| crystal | space group | system | functional | result |
|---|---|---|---|---|
| TaVGa | Imma | -1% (100) biaxial strain | PBEsol+DMFT | computed energy band gap 0.00 eV |
| NbRhPb | F-43m | - | PET-OMAD-S (machine-learned potential) | polycrystalline longitudinal sound velocity 4.264 km/s; transverse wave speed c$_T$ in a polycrystalline solid 2.000 km/s; elastic-constant Debye temperature T$_D$ 247.0 K |
| BeMg$_2$CdTe$_4$ | P-42m | - | r2SCAN meta-GGA | effective mass of electrons 0.19 mₑ |
| AgInGeTe$_2$S$_2$ | C2 | - | r2SCAN meta-GGA | average ε$_∞$ 7.519; direction-averaged n(0) 2.742 |